DFT results

## BaIn2BiSb [P2/m]
G₀W₀@HSE06 with spin-orbit coupling results
signed inversion gap at the G0W0 level (negative when bands are inverted): 0.44 eV
energy margin of the topological classification (G0W0): 0.44 eV
lasting inversion energy E_inv at the G_0W_0 level: 0.44 eV

## Ge4Sr [P2_1/m]
G₀W₀@HSE06 with spin-orbit coupling results
signed inversion gap at the G0W0 level (negative when bands are inverted): 0.94 eV
energy margin of the topological classification (G0W0): 0.94 eV
lasting inversion energy E_inv at the G_0W_0 level: 0.94 eV

## trigonal strontium digermanide
G₀W₀@HSE06 with spin-orbit coupling results
signed inversion gap at the G0W0 level (negative when bands are inverted): -1.58 eV
energy margin of the topological classification (G0W0): 1.20 eV
lasting inversion energy E_inv at the G_0W_0 level: -1.20 eV

## Li2CdGe [P63/mmc]
G₀W₀@HSE06 with spin-orbit coupling results
signed inversion gap at the G0W0 level (negative when bands are inverted): 0.32 eV
energy margin of the topological classification (G0W0): 0.32 eV

## Sb2Sn2Te5 [C2/m]
G₀W₀@HSE06 with spin-orbit coupling results
signed inversion gap at the G0W0 level (negative when bands are inverted): 0.00 eV
energy margin of the topological classification (G0W0): 0.00 eV

## InBi [F-43m]
G₀W₀@HSE06 with spin-orbit coupling results
signed inversion gap at the G0W0 level (negative when bands are inverted): -2.19 eV
energy margin of the topological classification (G0W0): 2.19 eV
lasting inversion energy E_inv at the G_0W_0 level: -2.19 eV

## Bi3HfPbPt4Y3 [P-42m]
G₀W₀@HSE06 with spin-orbit coupling results
signed inversion gap at the G0W0 level (negative when bands are inverted): -0.46 eV
energy margin of the topological classification (G0W0): 0.05 eV
lasting inversion energy E_inv at the G_0W_0 level: 0.00 eV

## As2Sb4Te3 [P-3m1], start: HSE06
G₀W₀@HSE06 with spin-orbit coupling results
signed inversion gap at the G0W0 level (negative when bands are inverted): -0.81 eV

## thallium antimony disulfide (TlSbS2) [R-3m]
G₀W₀@HSE06 with spin-orbit coupling results
signed inversion gap at the G0W0 level (negative when bands are inverted): 0.46 eV
energy margin of the topological classification (G0W0): 0.46 eV

## zinc tin antimonide (ZnSnSb2) [P3m1]
G₀W₀@HSE06 with spin-orbit coupling results
signed inversion gap at the G0W0 level (negative when bands are inverted): -0.71 eV
energy margin of the topological classification (G0W0): 0.40 eV